First-principles data

| compound | symmetry | case | functional | result |
|---|---|---|---|---|
| RuCo2 | P-3m1 | - | DFT-PBE | a-axis lattice constant 2.589 Å; unit cell dimension c 6.224 Å; ρ 10.06 g/cm3; mean nearest-neighbor separation 2.512 Å; minimum interatomic distance 2.474 Å |
| monoclinic TaW | P2/m | vanadium substitutional on Ta (next to 2 Ta and 6 W), 1 out of 16 | DFT-r2SCAN | a-axis lattice constant 2.802 Å; b 4.558 Å; unit cell dimension c 10.48 Å; mean distance between the dopant and its 8 nearest neighbours 2.745 Å; relative variation of the volume per atom -0.791 % |